Computed values

hcp Fe (space group P63/mmc) by HISS → mean density of states in a window of roughly ±0.4 eV centred on E$_F$ 0.779 states/eV per atom
W$_2$N (space group No. 59) by LAK → mean density of states in a window of roughly ±0.4 eV centred on E$_F$ 0.330 states/eV per atom
Ni$_2$Pd$_7$ (space group No. 69) by DFT-r2SCAN (remark: doubtful: two programs disagree under PBEsol) → mean density of states in a window of roughly ±0.4 eV centred on E$_F$ 1.093 states/eV per atom, largest atomic spin magnetic moment 1.115 Bohr magnetons
A15 W3Si (space group Pm-3n) by DFT (LDA) → mean density of states in a window of roughly ±0.4 eV centred on E$_F$ 0.421 states/eV per atom
HfZrIr4Ga2 (space group Cmmm) by DFT (LDA) → mean density of states in a window of roughly ±0.4 eV centred on E$_F$ 0.250 states/eV per atom
CdB$_2$ (space group No. 191) by BEEF-vdW (remark: doubtful: it relaxed to a cell whose proportions differ from the given one's by over 8%) → mean density of states in a window of roughly ±0.4 eV centred on E$_F$ 0.284 states/eV per atom
MnFePt2Ni4 (space group C222) by DFT-r2SCAN → mean density of states in a window of roughly ±0.4 eV centred on E$_F$ 0.786 states/eV per atom, spin polarisation near the Fermi level -56.88 %, maximum phonon frequency at Γ (simulation cell) 269.4 cm⁻¹, largest atomic spin magnetic moment 3.766 Bohr magnetons, mixing energy relative to FePtNi$_2$ and MnPtNi$_2$ in the I$\bar{4}$m2 structure -3.718 meV/atom
Mg$_3$Ni$_4$Pd$_2$Sb$_3$ (space group No. 44) by DFT-r2SCAN → mean density of states in a window of roughly ±0.4 eV centred on E$_F$ 0.404 states/eV per atom, maximum phonon frequency at Γ (simulation cell) 280.4 cm⁻¹, mixing energy relative to MgPd$_2$Sb and MgNi$_2$Sb in the Fm$\bar{3}$m structure 26.25 meV/atom
ordered Sn$_{0.25}$Ge$_{0.75}$ (space group No. 31) by DFT-r2SCAN → mean density of states in a window of roughly ±0.4 eV centred on E$_F$ 0.053 states/eV per atom
NaFe2BiO6 (space group R3) by OFR2 → mean density of states in a window of roughly ±0.4 eV centred on E$_F$ 0.321 states/eV per atom, spin polarisation near the Fermi level -18.43 %, largest atomic spin magnetic moment 3.256 Bohr magnetons
Ni6In5Sn (space group R32) by DFT-HSE06 → mean density of states in a window of roughly ±0.4 eV centred on E$_F$ 0.349 states/eV per atom
Ta4NiIr7 (space group C2/m), +2% biaxial strain in the (001) plane by optB86b-vdW → mean density of states in a window of roughly ±0.4 eV centred on E$_F$ 0.609 states/eV per atom
NbW$_4$RuC$_6$ (space group No. 187) by revTPSS → mean density of states in a window of roughly ±0.4 eV centred on E$_F$ 0.323 states/eV per atom
Nb2Ta (space group C2/m) by DFT-r2SCAN → mean density of states in a window of roughly ±0.4 eV centred on E$_F$ 1.340 states/eV per atom, maximum phonon frequency at Γ (simulation cell) 194.0 cm⁻¹
LaNi$_3$Cu$_2$ (space group No. 191) by DFT (LDA) → mean density of states in a window of roughly ±0.4 eV centred on E$_F$ 0.662 states/eV per atom
BaTiRhP2 (space group F222) by r²SCAN+SOC → mean density of states in a window of roughly ±0.4 eV centred on E$_F$ 0.430 states/eV per atom
Ta$_3$ZrTi$_2$N$_6$ (space group No. 123) by r²SCAN+SOC → mean density of states in a window of roughly ±0.4 eV centred on E$_F$ 0.421 states/eV per atom
Fe$_4$Pd$_6$ZnAg (space group No. 139) by DFT-r2SCAN → mean density of states in a window of roughly ±0.4 eV centred on E$_F$ 0.594 states/eV per atom, spin polarisation near the Fermi level -61.25 %, maximum phonon frequency at Γ (simulation cell) 249.5 cm⁻¹, largest atomic spin magnetic moment 3.340 Bohr magnetons, mixing energy relative to Fe$_2$Pd$_3$Zn and Fe$_2$Pd$_3$Ag in the P4/mmm structure 7.885 meV/atom
Pt3Al (space group I4/mcm) by HISS → mean density of states in a window of roughly ±0.4 eV centred on E$_F$ 0.366 states/eV per atom
YLuB$_2$ (space group No. 2) by WC → mean density of states in a window of roughly ±0.4 eV centred on E$_F$ 0.631 states/eV per atom
Ca4Co (space group Pm-3m) by DFT-PBEsol → mean density of states in a window of roughly ±0.4 eV centred on E$_F$ 1.020 states/eV per atom
NbW3S2Se6 (space group P3m1) by vdW-DF3-opt2 → mean density of states in a window of roughly ±0.4 eV centred on E$_F$ 0.229 states/eV per atom
Hf$_2$NbAu (space group No. 123) by DFT-HSE06 → mean density of states in a window of roughly ±0.4 eV centred on E$_F$ 0.795 states/eV per atom, maximum phonon frequency at Γ (simulation cell) 197.7 cm⁻¹
HfV$_2$Rh$_9$ (space group No. 164), (0001) plane strained biaxially by +1.6% by DFT-HSE06 → mean density of states in a window of roughly ±0.4 eV centred on E$_F$ 0.449 states/eV per atom, strain energy per atom 12.34 meV/atom, average in-plane stress (σ$_{xx}$ + σ$_{yy}$)/2 (tensile > 0) 8.709 GPa